DFT results

- amorphous indium gallium zinc oxide (In:Ga:Zn = 4:1:1 in atomic ratio) with interstitial hydrogen, E<sub>F</sub> at the CBM, referenced to ½H<sub>2</sub>: DD-PBE0 (remark: a learned potential made the glass; not checked against measurements) std. dev. of formation energy over sites, q = +1 0.23 eV
- N vacancy with 2 H atoms added near the interface between Si<sub>3</sub>N<sub>4</sub> and the polar faces of GaN, at a depth of 1.4 Å in GaN, measured from interface 1 between its Ga face (0001) and Si<sub>3</sub>N<sub>4</sub>: HISS (remark: one site in one model; a metastable level in HSE06; the passivant doesn't stay bonded at the defect; its depth differs with its charge; the same calculation in HSE06 missed its lab check) trap energy E<sub>T</sub> − E<sub>V</sub> for the +3/+2 transition, with respect to the GaN valence band 2.62 eV, trap energy E<sub>T</sub> − E<sub>V</sub> for the +2/+1 transition, with respect to the GaN valence band 2.07 eV
- SnF<sub>4</sub> surface with (001) orientation, ligand transfer F* + BCl3 → Cl* + BFCl2, which hands Cl to a top Sn atom (originally bonded to 6 F; already with 1 Cl in place of as many F), 1.65 nm² surface cell: r2SCAN+rVV10 (remark: the product has a lower form) ZPE correction to the reaction energy (separated reactants → separated products) 0.02 eV
- InGaZnO<sub>4</sub> (amorphous, low density, 5.53 g/cm³), O atom (neighbours Ga at 1.83 Å (which has 4 O), In at 2.14 Å (6 O), Zn at 2.15 Å (4 O), In at 2.59 Å (5 O)), pristine, quenched model 7, 1 eV broadening, energies calibrated against the measured ZnO peak: LAK with a full core hole on r2SCAN geometries (remark: not checked against measurements; a learned potential made the glass) O K-edge absorption intensity at the top of peak 1 of 3 (as a cross section) 0.98 Mb, cross section at the 2nd of 3 maxima in the O K-edge NEXAFS 0.93 Mb, oxygen K-edge X-ray absorption cross section at peak 3 of 3 0.34 Mb
- IrAl (Pm-3m), Li migration by the vacancy mechanism, on Al's site, paired with a vacancy of Al: r²SCAN (remark: not checked against measurements; the ideal crystal is unstable in this method; an upper bound; activation energies built on it missed their lab check) 3D migration barrier 2.62 eV, maximum saddle-point energy of the dopant-moving jumps, with the lowest dopant–vacancy pair as zero 2.17 eV
- B sitting interstitially at the (211) twin boundary in WSi<sub>2</sub> (C11b structure), A = 0.85 nm² per solute: r²SCAN (remark: not checked against measurements) surface segregation energy from an interstitial site in bulk WSi<sub>2</sub>, solute at its most stable site on either fracture surface (negative if bound) -2.76 eV
- clean Ru(0001) surface, one impact of a neutral 50 eV Ar atom, 0° off-normal, 0 K slab, initial line of flight 1.49 and 1.54 Å from two Ru atoms of the top layer, depth z positive into the slab from the outermost host atom: r2SCAN molecular dynamics (remark: one trajectory, not a mean) r(projectile–nearest atom) at t = 29 fs 1.67 angstrom, r(projectile–nearest atom) at t = 86 fs 2.50 angstrom, r(projectile–nearest atom) at t = 155.6 fs 2.79 angstrom, r(projectile–nearest atom) at t = 220.6 fs 2.67 angstrom, r(projectile–nearest atom) at t = 261.3 fs 4.06 angstrom
- NH<sub>3</sub>-mediated Si–N bond cleavage in the Si(NH<sub>2</sub>)<sub>3</sub>-NH<sub>2</sub> cluster model of SiN_x in water, 3 additional explicit H₂O, etchant at 1 mol L⁻¹, associative reaction path: PBE0-D3(BJ)/SMD//B3LYP-D4 (remark: this method missed its lab check) ΔG of the reactant complex vs. separated reactants (25 °C) 11.7 kJ/mol, ΔG‡(TS1) vs. separated reactants (Si–N formation, 25 °C) 53.6 kJ/mol, Gibbs free energy of the first intermediate (adduct) relative to the separated reactants at 25 °C 50.3 kJ/mol, G(TS2) − G(separated reactants) for H transfer at 25 °C 56.4 kJ/mol, G(INT2, adduct) − G(separated reactants) at 25 °C 54.2 kJ/mol, TS3 free energy referenced to the free reactants (H transfer, 25 °C) 57.6 kJ/mol